compound & symmetry & case & theory & result \\
\hline
PbCs2Te4(101) surface & Pnma, orthorhombic & - & r²SCAN+rVV10 & E_surf 0.3 J/m2 \\
Cr3GaMn2Se8 & R-3m, rhombohedral & - & HSE06 & calculated minimum direct band gap 1.06 eV; calculated SOC-corrected band gap 0.94 eV \\
W2HfO8 & C2/c, monoclinic & - & r²SCAN & calculated minimum direct band gap 3.44 eV \\
Ti2Tl6O6S & P21/m, monoclinic & - & r²SCAN+rVV10 & net magnetic moment μ 0.0 μB/atom \\
SnS & P213, cubic & temperature: 300, bands: hse06, carriers: holes, doping: 19 & AMSET without the carriers' screening of phonons (r²SCAN's bands fitted to HSE06's, with spin-orbit coupling) & p-type Seebeck coefficient S (10¹⁹ cm⁻³, 300 K, AMSET) 352 μV K⁻¹; peak thermoelectric power factor (PF) for holes calculated with AMSET at 300 K 11.8 μW/(cm K²); AMSET best-axis power factor S²σ at optimal hole doping at 300 K 11.8 μW/(cm K²); AMSET p-type PF_best/PF_worst at 300 K and the optimal doping for the best axis 1.0; maximum p-type thermoelectric figure of merit at 300 K (assumed κL) 0.29 \\
Pt2MnMgO6 & R3, rhombohedral & - & r²SCAN+U & bulk modulus B 174 GPa \\
RbYTe2 & P63/mmc & (10-10) surface & r²SCAN & E_surf 0.4 J/m2 \\
K2Cd2W2Te4I3Cl3 & R3 & - & r²SCAN+rVV10 & crystallographic density Dx 5.69 g cm⁻³; E_coh 3.34 eV atom⁻¹ \\
BaCuO4 & P-1, triclinic & - & r²SCAN+U & crystallographic density Dx 4.89 g cm⁻³; energy relative to the most stable decomposition products 54 meV per atom \\
InYPbSe4 & Imma, orthorhombic & - & a learned potential, harmonic, on a structure that the potential relaxed and DFT didn't & lowest Γ-point optical phonon frequency from a machine-learned potential (negative if imaginary) -22 cm-1; highest zone-centre mode wavenumber from an ML force field neglecting LO/TO splitting 208 cm-1; lowest phonon frequency at cell-doubling wavevectors from a machine-learning potential (negative if imaginary) 12 cm-1; wavenumber of the largest imaginary mode from a machine-learned force field (written as negative, 0 if absent) -22 cm-1; maximum phonon frequency (machine-learning potential) 219 cm-1 \\
ScTeSe & P-1 & temperature: 600, bands: hse06, carriers: electrons, doping: 19 & strained cells' stresses (r²SCAN) & longitudinal modulus used as AMSET input 82 GPa \\
Ga3InS5 & P21, monoclinic & - & r²SCAN+rVV10 & crystallographic density Dx 3.89 g cm⁻³; energy relative to the most stable decomposition products 55 meV per atom; E_coh 3.73 eV atom⁻¹ \\
Si2Te3 & P1 & temperature: 600, bands: hse06, carriers: electrons, doping: 19 & AMSET without the carriers' screening of phonons (r²SCAN's bands fitted to HSE06's, with spin-orbit coupling) & AMSET-predicted Seebeck coefficient α at 600 K for 10¹⁹ cm⁻³ electron doping -488 μV K⁻¹; peak n-type thermoelectric power factor S²σ at 600 K from AMSET 3.9 μW/(cm K²); maximum n-type power factor along the best axis at 600 K (AMSET) 5.7 μW/(cm K²); n-type power factor anisotropy at 600 K (AMSET, best-axis peak over worst-axis value at the same doping) 2.5; maximum figure of merit zT under electron doping at 600 K using an assumed lattice thermal conductivity 0.22 \\
WScB4 & Pbam, orthorhombic & - & HSE06 & calculated energy band gap 0.3 eV \\
HfSr4O6 & R-3c, rhombohedral & - & HSE06 & aa component of the lattice thermal conductivity tensor at 300 K (phonon Boltzmann equation, DFT-HSE06) 2.23 W/(m K); b-axis lattice thermal conductivity at 300 K (HSE06, phonon BTE) 2.23 W/(m K); HSE06 κph(300 K) along the crystallographic c axis from the Peierls–Boltzmann equation 3.38 W/(m K); cutoff MFP giving half of the total lattice thermal conductivity at 300 K by the BTE with the HSE06 hybrid functional 15.7 nm; isotopically pure mean κL at 300 K (HSE06, BTE) 2.61 W/(m K); relative contribution of four-phonon processes to the scattering of heat-carrying modes at 300 K, from the Boltzmann transport equation with HSE06 9.8 % \\
NiLi2Si & P42/mmc, tetragonal & - & r²SCAN & net magnetic moment μ 0.0 μB/atom \\
HfZn2Se4 & I-4, tetragonal & - & DD-r²SCANH with spin-orbit coupling & Eg^dir − Eg (DD-r2SCANH) 0.28 eV \\
Sn2ZrO6 & P42/mnm, tetragonal & - & r²SCAN & fully quasi-harmonic mean linear thermal expansivity at T = 300 K computed with r2SCAN 3.1 ppm/°C; degree of cancellation of the positive thermal expansivity contribution by negative-γ phonon modes at T = 300 K (r2SCAN meta-GGA) 22 %; r2SCAN-calculated κph/CLTE at T = 300 K 8.21 MW/m \\
Sr2BaPN & P63/mmc, hexagonal & - & r²SCAN & mean atomic volume 27 Å³/atom \\
In4LaRbI8 & P1, triclinic & - & r²SCAN+rVV10 & formation energy per atom -1.0 eV atom⁻¹ \\
Hf3NiO & Cmcm & (130) surface, no spin & r²SCAN & E_surf 1.8 J/m2 \\
ScNiO3 & P21/c, monoclinic & - & r²SCAN+U & highest magnetic moment on any atom 1.52 Bohr magnetons; magnetisation μ0M 0.24 T; lowest energy among non-FM spin configurations, referenced to FM 17 meV per magnetic atom \\
NiFeZr2Sb2 & I-42d, tetragonal & - & HSE06 & calculated minimum direct band gap 1.54 eV \\
PtRh(10-11) surface & R-3m, rhombohedral & - & r²SCAN & work function Φ 5.2 eV \\